Simulation summary

As2Se3 (C2/m), H on Se's site, on the 4i site with 3 As neighbours at a mean 2.64 Å by r2SCAN+rVV10 → H–As nearest-neighbour bond length for charge +1 1.56 angstrom, distance of the H atom from the lattice site, charge +1 1.01 angstrom, H–As nearest-neighbour bond length for charge -1 1.55 angstrom, distance of the H atom from the lattice site, charge -1 1.07 angstrom
otherwise bare Si(001)-(2×1), reaction PH2* → PH* + H* (decomposition of an adsorbed fragment; the group's H moves to a surface Si atom that is two bonds from its site, and its P atom bonds to a surface Si atom that is two bonds from its site) at the two atoms of one dimer (Ge-PH2 and Ge-H), 2.36 nm² surface cell by r2SCAN+rVV10 (remark: a bare dimer is flat rather than buckled in some state) → bond distance of the new H-Si bond in the product state 1.49 angstrom, bond distance of the new P-Si bond in the product state 2.38 angstrom
CH$_{3}$C(O)O* + O* → CH$_{2}$C(O)O* + OH* on Mo(111) by harmonic transition-state theory on rev-vdW-DF2 (remark: this method missed its lab check on barriers) → log10 of the forward rate constant in s⁻¹ at 200 °C, per site at unit coverages 6.1, log10 of the forward rate constant in s⁻¹ at 300 °C, per site at unit coverages 7.0, log10 of the forward rate constant in s⁻¹ at 400 °C, per site at unit coverages 7.7, log10 k$_{b}$ (s⁻¹ per site, unit coverages) at 300 °C 9.7
non-crystalline In–Ga–Zn oxide with [In]:[Ga]:[Zn] = 4:2:3, O atom (bonded to 2 In and 2 Ga; 2.85 Å from the defect) at an O vacancy holding one H (charge -1; as H on metal; the missing O was bonded to 3 In and 1 Zn; nearest metals In at 2.2 Å, In at 2.2 Å, Zn at 2.3 Å, In at 2.3 Å and Ga at 3.2 Å) by HSE06 on r2SCAN geometries (remark: such values missed their lab check; a learned potential made the glass; it may ionize in a larger cell; metals trap two of the electrons, and in HSE06 such forms are almost never as stable as charge +1) → nuclear quadrupole coupling constant C_Q of ¹⁷O 3.16 MHz